DFT results

Q: What does r²SCAN give for Ta2Co2Pd [P4/mbm]?
A: The V/N is 14.2 Å³/atom.

Q: What does r²SCAN give for NbVMo3 [Cmcm, #63]?
A: The V/N is 15.5 Å³/atom.

Q: What does r²SCAN give for BaAu6Ga2Ge2 [P-1, #2]?
A: The V/N is 23.6 Å³/atom.

Task: estimate the r²SCAN+U+rVV10 result for KPbVBr6 [P-31c, #163].
Answer: V/N 33.6 Å³/atom